orthorhombic zirconium titanium silicide ZrTiSi4 in Amm2, #38, at 8 GPa / PBEsol / lattice constant a 3.562 Å / lattice constant b 3.542 Å / lattice constant c 13.65 Å / density 4.847 g/cm³ / mean distance to the nearest neighbour 2.494 Å / shortest distance from Zr to its first shell of neighbours 2.623 Å